Simulation summary

Formula, Space group, Case, Theory, DOS within ~0.4 eV of E_F [states/eV per atom]
9R-BaRuO3, "R-3m, rhombohedral", "platinum substituting for ruthenium (Pt_Ru) (site 1 of 2), sublattice concentration 1/6", TM, 0.578
Rh3IrGe4, Pm, "neutral Rh-on-Ge antisite (site 4 of 4), 32-atom cell", r2SCAN, 0.473
TiAl3N4, "I4/mmm, tetragonal", -, BEEF-vdW, 0.285
NbWMo2Si8, "I4/mmm, tetragonal", "neutral niobium-on-molybdenum antisite (Nb_Mo), supercell size: 24 atoms", r2SCAN, 0.244